- Ir1 Ni3 Sn4 Sr2 [No. 115], nickel-site cobalt (4-fold site), 1/12 substitution: r2SCAN+rVV10 substitution energy 0.62 eV
- Cu2 O5 Sc2 Se2 Sr3 [No. 139], selenium-site antimony, 1/4 substitution: PBEsol substitution energy 1.75 eV
- Co3 Cu1 Ta1 Ti1 [No. 160], titanium-site scandium, 1/4 substitution: BEEF-vdW (remark: doubtful: it includes the strain energy of another functional's geometry) substitution energy -0.02 eV
- chalcopyrite CuGaSe2, gallium-site ruthenium, 1/8 substitution: SOGGA (remark: doubtful: it includes the strain energy of another functional's geometry) substitution energy 2.60 eV
- P4 Pd1 Sr3 [No. 71], strontium-site barium (8-fold site), 1/12 substitution: r2SCAN substitution energy 0.05 eV
- Cs2LiBi [Cmcm], As substituting for Bi, 1 in 8: r2SCAN substitution energy 0.03 eV
- Mo2 Se8 Ta1 W1 [No. 44], molybdenum-site scandium, 1/4 substitution: rVV10 substitution energy -0.28 eV
- Ga3 In1 S1 Se3 [No. 160], gallium-site aluminum (next to 1 Ga and 3 S), 1/12 substitution: N12 (remark: doubtful: it includes the strain energy of another functional's geometry) substitution energy -0.18 eV
- Mo1 O4 W1 [No. 12], molybdenum-site antimony, 1/6 substitution: r2SCAN+SOC (remark: doubtful: it includes the strain energy of another functional's geometry) substitution energy 4.35 eV
- β1-Cu3Al [Fm-3m], Cr substituting for Al, 1 in 8: PBEsol (remark: doubtful) substitution energy 1.89 eV
- Al2 In1 P3 [No. 156], aluminum-site germanium (site 4 of 4), 1/16 substitution: SCAN+rVV10 (remark: doubtful: it includes the strain energy of another functional's geometry) substitution energy 2.11 eV
- Hf1 Ru1 Sc4 [No. 123], scandium-site yttrium (13-fold site), 1/16 substitution: r2SCAN substitution energy 0.49 eV
- Fe4 Sc1 Ta1 [No. 216], tantalum-site hafnium, 1/4 substitution: MS-B86bl (remark: doubtful: it includes the strain energy of another functional's geometry) substitution energy -0.50 eV
- Nb1 Ti9 Zn2 [No. 123], titanium-site magnesium (site 2 of 4), 1/18 substitution: PET-OMAD-S (machine-learned potential) substitution energy 0.67 eV
- Pt1 S1 Te1 [No. 6], tellurium-site bismuth (site 1 of 4), 1/8 substitution: LDA (remark: doubtful: it includes the strain energy of another functional's geometry) substitution energy 0.07 eV
- Au2 Ba1 O2 [No. 70], barium-site lanthanum, 1/6 substitution: r2SCAN+SOC substitution energy 0.33 eV
- stannite Cu2ZnSiTe4 [I-42m], Pt substituting for Zn, 1 in 4: r2SCAN+D3(BJ)-ATM (remark: doubtful: it includes the strain energy of another functional's geometry) substitution energy 1.14 eV
- Co1 Hf1 Ru1 Sc1 [No. 216], cobalt-site iridium, 1/8 substitution: LDA (remark: doubtful: it includes the strain energy of another functional's geometry) substitution energy -0.99 eV
- Al1 N2 Zr3 [No. 194], nitrogen-site oxygen, 1/12 substitution: OFR2 (remark: doubtful: it includes the strain energy of another functional's geometry) substitution energy -1.33 eV
- Cu1 S1 Sb1 [No. 62], antimony-site bismuth, 1/8 substitution: rMS-RPBEl (remark: doubtful: it includes the strain energy of another functional's geometry) substitution energy 0.14 eV
- CaCrNiAs2 [I-4m2], W substituting for Cr, 1 in 5: r2SCAN+rVV10 (remark: doubtful: it includes the strain energy of another functional's geometry) substitution energy 0.90 eV
- Pt1 S6 Sn2 [No. 12], sulfur-site phosphorus (next to 1 Pt and 2 Sn), 1/18 substitution: LDA (remark: doubtful: it includes the strain energy of another functional's geometry) substitution energy 1.77 eV
- Al3 Sr2 Zn1 [No. 8], strontium-site lanthanum (site 2 of 2), 1/8 substitution: PBEsol substitution energy -0.62 eV
- MgHgS2 [Cm], Cu substituting for Mg (site 2 of 2), 1 in 8: HSE06 substitution energy 3.23 eV